When the (010) face of Mg2BaS3 (Immm, No. 71) (film 12.9 angstroms in thickness) is calculated with TPSS, the ionization potential is 4.75 eV.

We ran HSE12 on a (001) film of AgBS2 (about 9 Å thick (on the ordered crystal's own axes), with O for the outermost S) and found that its theoretical band gap is 3.21 eV.

We ran MACE-MPA-0 (machine-learned potential) on CGe3 (Pmmn) (remark: doubtful: it relaxed to a cell whose proportions differ from the given one's by over 8%) and found that its formation energy is 0.39 eV atom⁻¹.

We ran r2SCAN on Ga3PtNb2 (P63/mmc, No. 194) and found that its cell length a is 5.172 Å and its lattice parameter c is 8.028 Å.

When Mn3Cr2V4 (P-3m1, No. 164) is calculated with PBEsol, the C33 is 369.6 GPa, the C44 is 143.0 GPa, the polycrystalline Poisson's ratio ν (Hill average) is 0.303, the polycrystalline longitudinal elastic wave velocity vl is 7.400 km/s, the polycrystalline shear wave velocity is 3.934 km/s and the elastic Debye temperature θD is 579.6 K.

When the (311) face of L12 InNi3 (film 5.6 angstroms in thickness) is calculated with HSE06, the density of states within about 0.2 eV of the Fermi energy is 0.243 states/eV per atom and the spin polarisation of the electronic states near the Fermi level is -5.93 %.

We ran r2SCAN on Ni4Co3Fe2 (C2/m, No. 12) and found that its density of states within about 0.4 eV of the Fermi energy is 0.751 states/eV per atom, its spin polarisation of the electronic states near the Fermi level is -63.22 % and its maximum site-projected spin moment is 3.037 μB.

We ran r2SCAN+D3(BJ) on a two-dimensional crystal of ordered PdTeSe0.5S0.5 (P3m1, No. 156) (1L) (remark: doubtful) and found that its electron work function is 6.11 eV.